r²SCAN run on InGaZnO4 (amorphous, low density, 5.24 g/cm³), 10 non-hydroxyl O atoms (those within 4 Å of the defect) at interstitial H (charge -1; as a hydroxyl; nearest metals Zn at 2.7 Å, In at 2.8 Å, Ga at 2.8 Å, In at 3.0 Å and Zn at 3.1 Å) (remark: not checked against measurements; a learned potential made the glass; metals trap two of the electrons, and in HSE06 such forms are almost never as stable as charge +1; includes a lasting rearrangement of the glass; without the cell's charged background, about 0.2 eV higher per unit of positive charge) finished: mean O 1s ΔBE (initial state, same atoms, defective minus defect-free) = -0.10 eV